The reaction O-H* + Hf(NO3)4 → O-Hf(NO3)3* + HNO3 at a full inhibitor layer of aniline (bound by aniline + OH* → C6H6N* + H2O; 4.2 per nm²) on a-HfO2 with a surface OH coverage of 6.7 per nm² (1.19 nm² cell) was studied in rev-vdW-DF2//r²SCAN+rVV10 (remark: not checked against measurements; a surface atom is drawn up, over an unknown barrier; one patch of a glass that a learned potential made), where its energy of the separated products relative to the separated reactants equals 2.16 eV.
The reaction Si-H* + Ru(tmm)(CO)3 → Si-Ru(CO)3(tmm·H)* (Ru(tmm)(CO)3 = tricarbonyl(trimethylenemethane)ruthenium) on Si(110), with one H on each top Si atom (1.25 nm² cell, gas at 10 Pa) was studied in transition-state theory on ωB97M-V//r²SCAN+rVV10 (remark: r2SCAN+rVV10 missed its lab check on sticking probabilities; from a constrained structure, not a true saddle; with estimated vibrations), where its Arrhenius parameter Ea for the rate constant from the adsorbed state at 250 °C equals 2.00 eV, its log10(k/s⁻¹) from the adsorbed state at 250 °C equals -6.2, its log10(k_rev/s⁻¹) at 250 °C equals -1.0 and its log10 of the forward rate per site in s⁻¹ at 250 °C, ignoring the reverse reaction equals -15.6.